Calculated properties

crystal & symmetry & functional & max. atomic moment [μB] & magnetisation μ0M [T] & E(lowest non-FM order) − E(FM) [meV per magnetic atom] \\
\hline
FeCuKSe2 & #66 & r2SCAN+rVV10 & 3.27 & 0.00 & -28 \\